Computed values

PBE gives AuAg₃ (space group Cmmm, orthorhombic) (under uniaxial strain of +3% in the [001] direction, other dimensions fixed) a mean nearest-neighbour distance of 2.939 angstrom, a d_min(Ag–first shell) of 2.939 angstrom and a longest Ag–X distance (X = first-shell neighbor) of 2.995 angstrom.
PBEsol gives a sheet of ReMoS₄ (in-plane uniaxial ε = +1.6%, ⊥ shortest lattice translation, other dimensions kept constant) a mean nearest-neighbour distance of 2.380 angstrom, a distance between the outermost atomic planes of 3.272 angstrom, a d_min(Mo–first shell) of 2.388 angstrom and a longest Mo–X distance (X = first-shell neighbor) of 2.454 angstrom.
rev-vdW-DF2 gives W₂Re₂SSe₇ (space group P3m1, trigonal) (at the lattice parameters of W₂Sn₂SSe₇) a mean nearest-neighbour distance of 2.549 angstrom and a ⟨dNN⟩ (Re site, 6-fold coordination) of 2.517 angstrom.
PBE predicts that Ba₂SrTi₃O₉ (space group Pmm2, orthorhombic) ([100], [001] shear strain component = +1.5%) (remark: doubtful: the cells may differ in a second way, such as a distortion that only some of them made, so their differences needn't come from the stated change) has a mean nearest-neighbour distance of 2.059 angstrom, a d_min(Sr–first shell) of 2.647 angstrom and a longest Sr–X distance (X = first-shell neighbor) of 3.478 angstrom.
PBE predicts that a sheet of Sn₂VS₄Se₂ has a mean nearest-neighbour distance of 2.497 angstrom, a distance between the outermost atomic planes of 3.275 angstrom, a unit-cell edge length a of 3.636 angstrom, a b of 19.30 angstrom and a ⟨dNN⟩ (Sn site, 6-fold coordination) of 2.647 angstrom.
r2SCAN predicts that Ru₅Rh (space group C2/m, monoclinic) ((001)-plane biaxial strain: +2.4%, cell clamped out of plane) has a mean nearest-neighbour distance of 2.678 angstrom, a d_min(Rh–first shell) of 2.703 angstrom and a longest Rh–X distance (X = first-shell neighbor) of 2.790 angstrom.
PBE+D3(BJ) predicts that Al₂SeS (space group P6̄m2, hexagonal) ((0001)-plane biaxial strain: +1.6%, cell clamped out of plane) has a mean nearest-neighbour distance of 2.401 angstrom, a d_min(Al–first shell) of 2.358 angstrom and a longest Al–X distance (X = first-shell neighbor) of 2.571 angstrom.
r2SCAN predicts that a sheet of Sn₂PNCl₂ has a mean nearest-neighbour distance of 2.229 angstrom, a distance between the outermost atomic planes of 3.595 angstrom, a unit-cell edge length a of 3.656 angstrom, a b of 6.307 angstrom and a ⟨dNN⟩ (N site, 3-fold coordination) of 2.103 angstrom.